Calculated properties

crystal	symmetry	system	functional	remark	result
rhombohedral Sn2GePb2	#166	-	PET-MAD-S 1.6 (machine-learned potential)	-	elastic constant C44 17.07 GPa; Poisson's ratio (Hill) 0.307; isotropic aggregate VP 3.073 km s⁻¹; shear sound speed (polycrystalline) 1.621 km s⁻¹; θD from elastic constants 164.8 K
InGaBP3	P3m1	+1% biaxial strain in the (0001) plane	GGA-PBEsol	-	strain energy 1.779 meV atom⁻¹; avg. in-plane stress (+ = tension) 1.663 GPa
tetragonal Ge2Si	#141	biaxially strained by +1% in the (110) plane	r²SCAN	-	cell parameter a 3.960 Å; c 16.88 Å; ρ_calc 4.350 g/cc; mean NN distance 2.415 Å; d_min(Si–first shell) 2.415 Å; longest Si–X distance (X = first-shell neighbor) 2.415 Å
Cu4Hg2SiGeS8	Pm	-	HSE06	-	d_min(Hg–first shell) 2.543 Å; longest Hg–X distance (X = first-shell neighbor) 2.591 Å
hexagonal ordered CaSe0.5Te0.5	#187	-	PBE0+SOC	-	atomic volume 36 Å³ per atom
tetragonal Sc8In	#139	-	r²SCAN	-	atomic volume 24 Å³ per atom
tetragonal Y3PtZn2	#123	-	GGA-PBEsol	-	frequency of the lowest Γ-point optical mode (negative values denote imaginary frequencies) 69.45 cm⁻¹
tetragonal AcZn2VN4	#121	+2% [001] uniaxial strain, lateral dimensions fixed	mBEEF	-	theoretical band gap Eg 1.4 eV
rhombohedral MgMoCl6	#148	-	HSE06	-	frequency of the lowest Γ-point optical mode (negative values denote imaginary frequencies) 94.54 cm⁻¹
tetragonal AgAlSiS4	#82	biaxially strained by -0.5% in the (001) plane	N12	-	strain energy 0.220 meV atom⁻¹; avg. in-plane stress (+ = tension) -0.196 GPa
tetragonal B2CSe	#122	same cell size and shape as B2CS	evGW0@r2SCAN	-	theoretical lowest direct bandgap 1.585 eV
tetragonal HfZrCo2As2	#115	-	HSE06	-	ρ_calc 9.327 g/cc; mean NN distance 2.495 Å; cell parameter a 4.075 Å; c 5.763 Å; average distance from the Co site to its 8 nearest neighbors 2.495 Å
rhombohedral AlBNAs	#160	biaxially strained by -3% in the (11-20) plane	r²SCAN	-	strain energy 29.11 meV atom⁻¹; avg. in-plane stress (+ = tension) -12.91 GPa
cubic platinum digermanide	#225	-	HSE06	-	near-Fermi-level density of states (DOS, window half-width ≈ 0.2 eV) 0.314 states/eV per atom; mean Fermi speed 8.979 10⁵ m/s; G_Hill 15.81 GPa; E_VRH 45.61 GPa; elastic constant C11 157.7 GPa; elastic constant C12 119.4 GPa
tetragonal ZrNbFe2	#123	-	PET-OMat-S (machine-learned potential)	-	G_Hill 53.10 GPa; E_VRH 143.5 GPa; elastic constant C11 257.7 GPa; elastic constant C12 105.5 GPa; elastic constant C13 118.6 GPa; elastic constant C33 250.5 GPa
tetragonal LaRh2PtB	#123	-	SCAN	-	ΔEf -0.8 eV per atom
tetragonal BeCu2SnTe4	#121	-	HSE06	doubtful	theoretical band gap Eg 0.5 eV
rhombohedral MgHg3ZnTe5	#160	at 1.5 gigapascals	r2SCAN+D3(BJ)-ATM	-	atomic volume 32 Å³ per atom
cubic ordered Sc0.75In0.25N	#221	at 6 gigapascals	r²SCAN	-	atomic volume 11 Å³ per atom
rhombohedral In4Al3P7	#160	-	GGA-PBEsol	-	atomic volume 23 Å³ per atom
tetragonal Rb2CsTeH	#123	-	PET-OMat-S (machine-learned potential)	-	elastic constant C44 6.82 GPa; Poisson's ratio (Hill) 0.206; isotropic aggregate VP 2.528 km s⁻¹; shear sound speed (polycrystalline) 1.538 km s⁻¹; θD from elastic constants 149.7 K
tetragonal Nb3Mo2Rh	#123	-	HSEsol+SOC	-	theoretical band gap Eg 0.0 eV
orthorhombic ordered Sn0.5Ge0.5O2	#47	-	r²SCAN	-	theoretical lowest direct bandgap 1.576 eV
hexagonal barium nickel trioxide	#186	+3% [11-20] uniaxial strain, lateral dimensions fixed	mBEEF	-	theoretical band gap Eg 1.9 eV